Calculated properties

* Sn<sub>2</sub>Cd<sub>3</sub>Te<sub>5</sub> (space group R-3m), on the lattice of Sn2Ge3Te5: r2SCAN mean distance to the nearest neighbour 3.049 Å, mean distance from the Cd site to its 6 nearest neighbours 3.031 Å